formula; system; method; remark; core-level Ga 2p binding-energy shift (relative to its element's mean in the defect-free film) [eV]
amorphous InGaZnO4 quenched at 270 K/ps; "Ga atom (neighbours O at 1.81, 1.87, 1.89 and 1.90 Å; nearest metal Ga at 2.97 Å; 2.11 Å from the defect) at an O vacancy (charge +2; the missing O was bonded to 2 In and 1 Ga; nearest metals Ga at 2.1 Å, In at 2.4 Å, In at 2.8 Å, Ga at 3.5 Å and In at 3.8 Å)"; HSE06 ΔSCF on r2SCAN geometries; "not checked against measurements; a learned potential made the glass; includes a lasting rearrangement of the glass; without the cell's charged background, about 0.2 eV higher per unit of positive charge"; 0.68